Calculated properties

When a Hf-for-Si substitution adjacent to the O vacancy (HfSi–VO) in alpha-quartz SiO2 (P3221, #154) (charge -1, spin 1/2, about C1 symmetry, nucleus: O with 2 Si at 1.59 to 1.68 Å, 3.82 Å from the atom with the most spin) is calculated with HSE (remark: a lower, rearranged state exists), the ¹⁷O principal hyperfine coupling constant (smallest in magnitude) is -22.9 MHz, the ¹⁷O principal hyperfine coupling constant (middle by magnitude) is -23.6 MHz, the largest-magnitude principal value of the ¹⁷O hyperfine tensor is -29.9 MHz and the core-polarisation term of the isotropic ¹⁷O HFCC is 1.03 MHz.
When a Ga atom (bonded to 4 O at 1.81 to 1.86 Å) in amorphous InGaZnO4 of low density (5.24 g/cm³) (defect-free, quenched sample 5) is calculated with r²SCAN (remark: such values missed their lab check; a learned potential made the glass), the ⁷¹Ga C_Q is -14.4 MHz and the asymmetry parameter of the nuclear quadrupole interaction is 0.47.
We ran rev-vdW-DF2//r2SCAN+rVV10 on MoO2Cl2 on unpassivated hexagonal La2O3(0001) (coverage 0.83 per nm², intact) (remark: not checked against measurements) and found that its E_ads (negative for stable adsorption) is -2.22 eV.
We ran harmonic transition-state theory on optB88-vdW//rev-vdW-DF2 on scission of surface-bound RhCl(CO) into surface-bound RhCl and CO on Rh(111) (remark: the same calculation in rev-vdW-DF2 missed its lab check on barriers; an earlier saddle may be higher) and found that its log10 of the forward rate constant in s⁻¹ at 200 °C is 7.1, its log10 of the forward rate constant in s⁻¹ at 300 °C is 8.1, its log10 of the forward rate constant in s⁻¹ at 400 °C is 8.7 and its log10 of the reverse rate coefficient in s⁻¹ per surface site at 300 °C, for unit coverages of the reacting species is 12.2.
When the gas-phase abstraction Ru(cymene)(chd) + H → Ru(cyclo[CH2CHCHCHCHCH])(cymene) + H2 (chd: 1,3-cyclohexadiene, cymene: p-cymene) is calculated with PW6B95-D3(BJ)//ωB97X-D3(BJ) (remark: the same calculation in ωB97M-V missed its lab check on activation energies), the 298 K activation enthalpy for the doublet channel measured from the separated-reactant asymptote is 2.1 kJ/mol.
When an isolated Pt atom on H–Si(111) with one H bonded to every outermost Si atom (including any reaction with the surface) is calculated with r2SCAN+rVV10 (remark: this method missed its lab check; it reacts with the surface, and a lower structure may well be missing), the adatom binding energy E_b, free-atom reference (positive = bound) is 4.64 eV.
When the gas-phase dissociative ionization e⁻ + AlMe2Cl → AlMeCl + CH3⁺ + 2 e⁻ is calculated with r2SCAN-D4//ωB97X-D3(BJ) (remark: not checked against measurements), the E_th (thermochemical, 0 K) is 13.41 eV.
When HCOOH on hydroxylated wz-ZnO(10-10) (3.0 terminal OH, 3.0 bridging OH, 3.0 H2O per nm²) (coverage 0.75 per nm², reacted: split into CHO2 (on Zn) and H (on O), 1 O-H bond opened) is calculated with ωB97M-V//r2SCAN+rVV10 (remark: not checked against measurements; other products may be lower), the reactive adsorption energy from the gas (negative if exothermic) is -1.08 eV.
When gaseous V(NMe2) (name: (dimethylamido)vanadium) is calculated with binary-encounter-Bethe (BEB) theory on Hartree-Fock orbitals with an ωB97M-V threshold (remark: not checked against measurements; Hartree-Fock's electronic state may differ from DFT's), the peak electron-impact TICS is 12.2 Å² and the energy of the electron-impact ionisation cross-section maximum is 70 eV.
We ran ωB97M-V//ωB97X-D3(BJ) on the gas-phase dissociation SnMeCl⁺ → SnCl⁺ + CH3 (remark: not checked against measurements) and found that its 0 K dissociation energy is 0.98 eV.
When the aqueous ligand substitution [MoO2(O2)(H2O)2] + H2O2 → [MoO(O2)2(H2O)2] + H2O (ligand, in any protonation state: peroxide) is calculated with LC-ωPBE-D3(BJ)/SMD//B3LYP-D4 with no outer waters (remark: not checked against measurements, and ωB97M-V/SMD's mean absolute error on binding constants is 8.1 log units), the common logarithm of the reaction equilibrium constant at 25 °C is 6.1.
We ran ωB97M(2)//PBE0-D3(BJ) on the gas-phase reaction SiH2(NCMe) → SiH2 + MeCN (NCMe: acetonitrile) (remark: not checked against measurements) and found that its bond strength as the dissociation enthalpy at T = 298 K is 83.8 kJ/mol.
When Zr-doped tetragonal HfO2 (P42/nmc) with 25% of the cation sites substituted (stress-free, one quasi-random Hf24Zr8O64 cell) is calculated with r2SCAN+rVV10, the theoretical band gap (counting any defect levels) is 4.98 eV.
We ran r²SCAN on a Ga atom (bonded to 4 O; 3.66 Å from the defect) at an O vacancy (charge 0; the missing O was bonded to 4 In; nearest metals In at 1.9 Å, In at 2.1 Å, In at 2.2 Å, Ga at 3.3 Å and In at 3.6 Å) in amorphous In-Ga oxide (In:Ga = 1:2) (remark: such values missed their lab check; a learned potential made the glass) and found that its ⁷¹Ga C_Q is 19.7 MHz and its asymmetry parameter of the nuclear quadrupole interaction is 0.43.
We ran RPBE-D3//r2SCAN+rVV10 on Hf(MeCp)2Me(OMe) adsorbed on β-Si3N4(0001) with 6.0 F and 6.0 NH per nm² (coverage 0.67 per nm², intact) (remark: not checked against measurements) and found that its E_ads (negative for stable adsorption) is -0.67 eV.
When a W-for-Ga substitution (WGa) in zinc-blende GaP (charge -1, no free-carrier scattering, 1e20 defects/cm³) is calculated with HSE06 (partly with r2SCAN force constants) + T-matrix and Boltzmann transport (remark: the same calculation in r2SCAN missed its lab check on dopants that give free carriers; the defect's scattering is probably a little low; from a small supercell, whose images affect the defect strongly), the κ_lat(200 K) is 60.1 W m⁻¹ K⁻¹, the κ_lat(400 K) is 34.2 W m⁻¹ K⁻¹ and the κ_lat(600 K) is 24.7 W m⁻¹ K⁻¹.